Computed values

Within r2SCAN, the recoil ejection of SiF3 from the surface of Si(111), with one H on each top Si atom, then modified (added HF: 5.2 per nm²) (kick along the outward normal to the group SiF3 as a whole, which has 1 Si-Si bond to the surface and whose Si lies 1.13 Å below the highest atom, 1.15 nm² cell at 0 K) is found to have a length of its Si-Si bond to the surface (before the kick) of 2.33 Å, a mean Si-F bond length within the group (before the kick) of 1.59 Å and a total Bader charge of the group (before the kick) of -0.44 e.